Calculated properties

r²SCAN run on LuBi(PO₄)₂ (space group No. 119) finished: ΔH_f = -2.64 eV atom⁻¹
VASP (PBEsol with hybrid band edges) run on Li-doped (10^17.3 cm⁻³) ZnTe alloyed with 30% MgTe and grown at 1000 °C with an anion share of 0.8 finished: log10 hole carrier concentration (cm-3) = 17.01, acceptor ionization energy E_A = 0.0935 eV, log₁₀ solid solubility (cm⁻³) = 21.20, supersaturation in energy terms = -0.896 eV
Our DFT code (r²SCAN) run on AlSb doped to 10^18.9 cm⁻³ with zinc and grown at 525 °C in 10^−2.5 bar of hydrogen with the anion chemical potential a fraction 0.5 of the way from the anion-poor to the anion-rich limit (remark: an upper limit) finished: log10 of the number of compensating elementary charges per cm³ = 12
r²SCAN+D4 run on Cd₃(OH)₆·2H₂O (space group No. 2) finished: ρ_calc = 4.01 g cm⁻³
r²SCAN run on W₃ReB₄ (space group No. 44) finished: atomic volume = 10.2 A^3/atom
VASP (PBEsol with hybrid band edges) run on WSe₂:Ta ([Ta] = 10^20.7 cm⁻³, growth temperature 1100 °C, anion share 0.7) (remark: an upper limit) finished: log10 of the number of compensating elementary charges per cm³ = 12
GGA-PBE run on Mn5Si3-type Y₅Si₃ finished: atomic volume = 24.7 A^3/atom
DD-r²SCANH with spin-orbit coupling run on vaterite-type YBO3 (space group C2/c) finished: E_g^dir − E_g (DD-r2SCANH) = 0.02 eV
VASP (mBJ) run on 1.25 µm of Al3InP4, doped to 1e15 cm⁻³ (remark: an upper limit) finished: log₁₀ J_tun at breakdown = -20 A/cm²
r²SCAN run on BaBiO2Cl (space group Cmcm) finished: atomic volume = 22.1 A^3/atom
Our DFT code (r²SCAN) run on Zn-doped (10^19 cm⁻³) GaAs alloyed with 6% AlAs and grown at 900 °C with an anion share of 0.66 finished: log10 hole carrier concentration (cm-3) = 19.00, supersaturation in energy terms = -0.908 eV
r²SCAN+rVV10 run on Hg₃Se₂F₂ (space group No. 199) finished: net magnetic moment μ = 0.00 μB/atom